bare Rh(111), surface Rh atom (bonded to H and 9 Rh, and to C of the adsorbate; level with the adsorbate-free surface's top heavy atom) beside intact adsorbed MgCp2, coverage 1.01 per nm² | r2SCAN ΔSCF on r2SCAN+rVV10 geometries (remark: its lab check passed, but had no case like this; partly dissociated, with a bond stretched by over 18%; at best metastable, as a reacted form is lower) | Rh 3d5/2 core-level binding energy relative to E_F (calibrated against one experimental peak): 306.94 eV | E_B(Rh 3d5/2) − E_B(substrate Rh 3d5/2): -0.28 eV | Rh 3d5/2 initial-state shift vs. the substrate line: -0.37 eV | screening component of the substrate-referenced rhodium 3d5/2 binding-energy shift: 0.09 eV